{"formula": "Ba2Mg2Bi3", "sg": "No. 12", "xc": "r2SCAN+rVV10", "Ba 5p orbital occupancy per atom": 6.0, "occupied Ba 5p band center relative to the valence band maximum [eV]": -13.90, "Bi 6s orbital occupancy per atom": 1.8, "occupied Bi 6s band center relative to the valence band maximum [eV]": -10.44, "Bi 6p orbital occupancy per atom": 4.7, "occupied Bi 6p band center relative to the valence band maximum [eV]": -1.90}
{"formula": "La4Co3MnO12", "sg": "No. 2", "xc": "r2SCAN+U", "La 5d orbital occupancy per atom": 1.1, "occupied La 5d band center relative to the valence band maximum [eV]": -3.52, "La 4f orbital occupancy per atom": 0.2, "occupied La 4f band center relative to the valence band maximum [eV]": -2.57, "Co 3d orbital occupancy per atom": 7.0, "occupied Co 3d band center relative to the valence band maximum [eV]": -3.43}
{"formula": "ruthenium(III) bromide", "sg": "No. 59", "xc": "r2SCAN+rVV10", "Ru 4d orbital occupancy per atom": 6.8, "occupied Ru 4d band center relative to the valence band maximum [eV]": -2.50, "Br 4p orbital occupancy per atom": 5.2, "occupied Br 4p band center relative to the valence band maximum [eV]": -3.28}
{"formula": "NaAsTeO5", "sg": "No. 2", "xc": "r²SCAN", "Te 5p orbital occupancy per atom": 1.8, "occupied Te 5p band center relative to the valence band maximum [eV]": -4.53, "O 2p orbital occupancy per atom": 5.0, "occupied O 2p band center relative to the valence band maximum [eV]": -2.72}
{"formula": "SrNbO3", "sg": "I4/mcm", "xc": "r²SCAN", "Nb 4d orbital occupancy per atom": 3.0, "centre of gravity of the occupied Nb 4d states with respect to the Fermi energy [eV]": -5.55, "O 2p orbital occupancy per atom": 5.0, "centre of gravity of the occupied O 2p states with respect to the Fermi energy [eV]": -6.14}
{"formula": "LaPd2Al", "sg": "No. 194", "xc": "r²SCAN", "La 5d orbital occupancy per atom": 2.0, "centre of gravity of the occupied La 5d states with respect to the Fermi energy [eV]": -2.51, "La 4f orbital occupancy per atom": 0.2, "centre of gravity of the occupied La 4f states with respect to the Fermi energy [eV]": -2.35, "Pd 4d orbital occupancy per atom": 9.3, "centre of gravity of the occupied Pd 4d states with respect to the Fermi energy [eV]": -3.51}
{"formula": "Ni3Zn22", "sg": "No. 12", "xc": "r²SCAN", "Ni 3d orbital occupancy per atom": 9.1, "centre of gravity of the occupied Ni 3d states with respect to the Fermi energy [eV]": -2.20, "Zn 3d orbital occupancy per atom": 10, "centre of gravity of the occupied Zn 3d states with respect to the Fermi energy [eV]": -7.93}
{"formula": "C14H10Cl2N2", "sg": "No. 14", "xc": "r2SCAN+rVV10", "C 2p orbital occupancy per atom": 2.8, "occupied C 2p band center relative to the valence band maximum [eV]": -5.06, "H 1s orbital occupancy per atom": 0.7, "occupied H 1s band center relative to the valence band maximum [eV]": -6.05, "N 2p orbital occupancy per atom": 3.3, "occupied N 2p band center relative to the valence band maximum [eV]": -3.90}